Computed values

hybrid DFT (HSE06) gives monoclinic LiNb13O33 (1 0 0) (C2/m) (outermost layer half a layer of O, subsurface Nb, O, half a layer of O, NbO, O, half a layer of O and NbO2, from the bulk band edges) an EA of 3.71 eV.
r2SCAN with HSE06 band edges predicts that nickel incorporated on the titanium sublattice (Ni_Ti) in tetragonal SrTiO3 (remark: further charges may be stable; By its imaginary polar vibration the perfect crystal would distort at 0 K, and these numbers are for the undistorted form) has an ε(0/−2) − Ev of 1.43 eV and an Ec − ε(0/−2) of 1.95 eV.
DFT (r2SCAN) predicts that a substitutionally disordered alloy of (GdxY1−x)2Ti2O7 (x = 0.375) (Fd-3m) has a volume of 11.8 Å3/atom.
r2SCAN+rVV10 with HSE06 band edges gives a sulfur-on-tellurium antisite (S_Te) in orthorhombic Cd3TeS2 (Fdd2) (under the most favorable growth conditions for the defect) a defect formation energy of the 0 charge state for EF at the valence band edge of -0.04 eV.
DFT (r2SCAN) gives the (100) surface of HfB12 (Fm-3m) (ending in HfB4 over 4 B) an E_vac − EF of 3.95 eV.
hybrid DFT (HSE06) gives trigonal SrMgCoF6 (10-11) (P-31c) (outermost layer F, subsurface SrF (out of SrF2) and Co, from the bulk band edges) an ionisation energy of 6.62 eV.
hybrid DFT (HSE06) predicts that O vacancy in LiTa3O8 (C2/c) (site 8f at 0.15 0.05 0.06) (remark: further charges may be stable) has an emission bandwidth at 300 K for hole capture by a center of charge +1 of 0.76 eV.
DFT (r2SCAN) gives the (011) surface of Y3Ga9Al2 (Immm) (ending in Ga over Y and, on the other side, ending in Ga over Ga and Y) an average surface energy of the two slab faces of 0.81 J m⁻² and a mean direction-averaged surface stress (tensile positive) of 1.5 N/m.
DFT (r2SCAN) predicts that trigonal Fe2Co3Ge (10-10) (P-3m1) (outermost layer CoGe, subsurface FeCo and, on the other side, outermost layer FeCo, subsurface FeCo) has an average surface energy of the two slab faces of 2.43 J m⁻² and a mean direction-averaged surface stress (tensile positive) of 3.0 N/m.
DFT (r2SCAN) predicts that a neutral missing calcium atom (v_Ca) in orthorhombic CaTi5O11 (Pnma) (Ca-rich limit) has a change in total magnetization of 0.0 Bohr magnetons.
DFT (r2SCAN) gives cubic Sr3Ir4In4 (1 0 0) (I-43m) (outermost layer 2 In, subsurface 2 Ir) a surface energy σ of 1.22 J m⁻².
hybrid DFT (HSE06) predicts that bismuth incorporated on the zinc sublattice (Bi_Zn) in rhombohedral ZnInGaO4 (R3m) (remark: further charges may be stable) has a PL band width W(300 K) for electron capture by the +2 state of 0.59 eV.
DFT (r2SCAN) gives the Ca–Nb exchange defect in cubic Ca2Nb2O7 (Fd-3m) (charge: 0) an antisite pair formation energy (nearby sites) of 0.75 eV.
DFT (r2SCAN) gives Sc5Ti3N8 (R-3m) a volume of 10.5 Å3/atom.
r2SCAN+rVV10 with HSE06 band edges predicts that P on Si's site in SiAs4Se8 (F-43m) (in the growth that favours it most) has a defect formation energy of the +1 charge state for EF at the valence band edge of -0.54 eV, a defect formation energy of the 0 charge state for EF at the valence band edge of 0.47 eV and a defect formation energy of the -1 charge state for EF at the valence band edge of 0.54 eV.
r2SCAN+rVV10 predicts that monoclinic BaFe2Se3 (1 0 0) (Pm) (outermost layer Se, subsurface Ba, Se and 2 Fe, from the bulk band edges) has an EA of 3.93 eV.